Simulation summary

As4F25Fe2H3O2 [Pm]
functional: r2SCAN+U+rVV10
theoretical direct band gap: 3.13 eV

GeSb4Te4 [P-3m1]
functional: r2SCAN+D4
shear modulus: 19 GPa
E-modulus: 46 GPa

NiO5Pd2 [Cc]
functional: r2SCAN+U
ρ_calc: 6.88 g/cm3
E_hull (compound itself excluded from the hull): 59 meV/atom
D(EF): 0.09 per eV per atom

PbMg2O4 [Imma]
functional: HSE06
theoretical band gap Eg: 1.69 eV

CaSi2O5 [Pbam]
functional: r2SCAN
theoretical band gap Eg: 6.16 eV

MnInO2(BO3) [P4bm]
functional: r2SCAN+U
remark: the magnetic order is undecided
largest atom-resolved magnetic moment: 2.45 Bohr magnetons
μ_0M_s: 0.38 T
magnitude of the spin polarisation P at the Fermi energy: 100 %
magnetic energy difference ΔE = E_other − EFM (lowest-energy other order): 2 meV per magnetic atom

Ag3VO4 (silver orthovanadate) [P212121]
functional: HSEsol
total magnetic moment per atom: 0.00 Bohr magnetons per atom

LiMn3Te4 [Pm-3m]
functional: r2SCAN
ρ_calc: 5.85 g/cm3
E_hull (compound itself excluded from the hull): 88 meV/atom
cohesion energy: 3.13 eV atom⁻¹
D(EF): 0.22 per eV per atom